DFT results

Compound  Symmetry  System  Functional  Result  experiment
orthorhombic CrNi8Si2 (chromium nickel silicide)  No. 71  -  r2SCAN meta-GGA  D_calc 7.93 g/cm^3; energy relative to competing phases 62 meV per atom; cohesion energy 4.81 eV per atom; total DOS at the Fermi energy 0.66 per eV per atom  -
orthorhombic Sr3Cu2O4 (strontium copper oxide)  No. 63  -  r2SCAN meta-GGA  D_calc 5.62 g/cm^3; energy relative to competing phases 34 meV per atom; cohesion energy 4.90 eV per atom; total DOS at the Fermi energy 0.08 per eV per atom  -
orthorhombic BaNb2Co2As4 (barium niobium cobalt arsenide)  No. 53  NM calculation  r2SCAN meta-GGA  D_calc 6.16 g/cm^3; cohesion energy 4.60 eV per atom; total DOS at the Fermi energy 0.878 per eV per atom  -
orthorhombic Ca-Ru-Cu compound Ca3RuCu2  No. 62  -  r2SCAN meta-GGA  D_calc 4.05 g/cm^3; energy relative to competing phases 37 meV per atom; cohesion energy 3.43 eV per atom; total DOS at the Fermi energy 0.50 per eV per atom  -
Sr2Zn2TiN4  P-1  -  r2SCAN meta-GGA  D_calc 5.08 g/cm^3; energy relative to competing phases 26 meV per atom; cohesion energy 4.30 eV per atom  -
trigonal TlAgSn2Te2 (thallium silver tin telluride)  No. 156  -  r²SCAN+rVV10  D_calc 6.42 g/cm^3; energy relative to competing phases 131 meV per atom; cohesion energy 3.01 eV per atom; total DOS at the Fermi energy 0.07 per eV per atom  -
CdSiP2  I-42d  -  r2SCAN meta-GGA  D_calc 3.97 g/cm^3; energy relative to competing phases -114 meV per atom; cohesion energy 3.42 eV per atom  density = 3.97 g/cm³ (298 K, pycnometry)
trigonal Bi2IrSe5 (bismuth iridium selenide)  No. 147  NM calculation  r²SCAN+rVV10  D_calc 7.63 g/cm^3; cohesion energy 3.61 eV per atom; total DOS at the Fermi energy 0.61 per eV per atom  -
hexagonal GaMnCrNbC2  No. 187  -  DFT (PBEsol)  D_calc 7.30 g/cm^3; energy relative to competing phases 32 meV per atom; total DOS at the Fermi energy 0.55 per eV per atom  -
monoclinic ZrO2 (zirconium oxide)  No. 12  -  r2SCAN meta-GGA  D_calc 4.37 g/cm^3; energy relative to competing phases 140 meV per atom; cohesion energy 7.39 eV per atom  ZrO2 (phase not stated): density = 6.1 g/cm³ (ceramic, approximate value), cohesive energy = 7.6 eV per atom
BiB2Se6  P-1  -  r²SCAN+rVV10  D_calc 4.90 g/cm^3; energy relative to competing phases 23 meV per atom; cohesion energy 3.70 eV per atom  -
YbScAlSi2  P42/mnm  -  r2SCAN meta-GGA  D_calc 5.39 g/cm^3; energy relative to competing phases 1 meV per atom; cohesion energy 4.49 eV per atom; total DOS at the Fermi energy 0.45 per eV per atom  -